a free-standing (111) film of 6 cation layers cut from polar orthorhombic (Pca21) Hf0.5Zr0.5O2, polar axis c, Hf and Zr in alternate planes, with 1 × (OH⁻ added on the positive face and H⁺ added on the negative face), doped with 1 Si for Hf per 45 Å² cell, dopants in the outermost cation layer at the polarization's positive face by one-shot HSE06 on r2SCAN+rVV10 orbitals and geometries (remark: not checked against measurements) => E<sub>sol</sub> (α-cristobalite in, m-HfO<sub>2</sub> out) 0.873 eV per Si